Calculated properties

formula, symmetry, method, volume [Å³/atom]
Na6HgF8, Fm-3m, r2SCAN, 14
In2Pb3Br8, No. 12, r²SCAN+rVV10, 38
Y2Co2B2CN, P4mm, r2SCAN, 12
PtIrNb14, No. 65, r2SCAN, 17
K3NbTe4, I-43m, r²SCAN+rVV10, 38
ScLuCCl2, No. 156, r²SCAN+rVV10, 19
C7H14Cl2N6OS2, No. 2, r²SCAN+rVV10, 10
TlYb3N, No. 221, r2SCAN, 22